First-principles data

According to B3LYP-D4/C-PCM with 12 explicit outer waters, the aqueous [As(C₂O₄)(OH)₂]⁻ ion (seesaw, singlet, ligand bound by 2 carboxyl O; ligand, in any protonation state: oxalate) has a mean length of the As–O bonds to the ligand's carboxyl donors of 2.292 Å, a d_avg(As–OH) of 1.796 Å, a nHB donated to outer-shell waters of 2 and a number of hydrogen bonds accepted from outer-sphere water molecules of 7.